Calculated properties

* TiSTe, 2D sheet, in-plane strain: +1%, biaxial: DFT (PBE) (remark: doubtful) electronic density of states near the Fermi level (within about 0.2 eV) 0.397 states/eV per atom
* Mn2GaAl2Ge (space group P4mm, tetragonal): DFT (PBE) electronic density of states near the Fermi level (within about 0.2 eV) 0.309 states/eV per atom, spin polarization P close to the Fermi level -5.64 %, highest spin moment of any atom 2.045 Bohr magnetons
* GeSi3C3Sn (space group P3m1, trigonal), +1.5% biaxial (10-10) strain at constant perpendicular cell length: DFT (PBEsol) electronic density of states near the Fermi level (within about 0.2 eV) 0.154 states/eV per atom, ΔE vs. the undeformed cell 6.694 meV atom⁻¹, avg. in-plane stress (+ = tension) 5.139 GPa
* silver(I) fluoride (space group Pm-3m, cubic), biaxial ε_∥ = -2%, (001) plane: DFT (PBEsol) (remark: doubtful) electronic density of states near the Fermi level (within about 0.2 eV) 0.147 states/eV per atom